| crystal | symmetry | functional | atomic volume [Å³ per atom] |
|---|---|---|---|
| Y$_2$TeSe$_2$ | Pnma | r²SCAN+rVV10 | 26 |